Simulation summary

compound	system	functional	remark	electronic reaction energy [eV]	reaction free energy with each gas at 1 bar (200 °C) [eV]	reaction free energy with each gas at 1 bar (300 °C) [eV]	reaction free energy with each gas at 1 bar (400 °C) [eV]
reaction MoH2Cp2(g) + 2 CH3CH(CH3)OH(g) → Mo(s) + 2 cyclo[CH2CH2CH2CHCH](g) + 2 CH3C(CH3)O(g)	-	RPBE//rev-vdW-DF2	this method missed its lab check, putting depositions too far uphill	-1.20	-2.16	-2.37	-2.57
process that consumes IrH(CO)4(g) and 2 O2(g) and evolves 4 CO2(g) and 1/2 H2(g) per atom of solid iridium deposited	-	optB88-vdW//rev-vdW-DF2	this method missed its lab check, putting depositions too far uphill	-10.08	-10.50	-10.60	-10.71
the reaction Rh(C2H4)2(acac)(g) + 14 HCOOH(g) → Rh(s) + 23 CO(g) + 29/2 H2(g) + 7 H2O(g)	acac: acetylacetonate	r2SCAN+rVV10//rev-vdW-DF2	this method missed its lab check, putting depositions too far uphill	27.93	3.92	-0.20	-4.33
reaction Ru(acac)2(CO)2(g) → Ru(s) + 5/2 C2H4(g) + 6 CO(g) + CH4(g)	acac: acetylacetonate	r2SCAN+rVV10//rev-vdW-DF2	this method missed its lab check, putting depositions too far uphill	8.76	1.76	0.45	-0.85